Computed values

At the PET-OMat-S (machine-learned potential) level, a neutral vacant Ge site (VGe) (site 3 of 4) in GeSi (space group Pm) (32-atom cell, Ge-rich) shows a formation energy E<sub>f</sub> of 2.91 eV.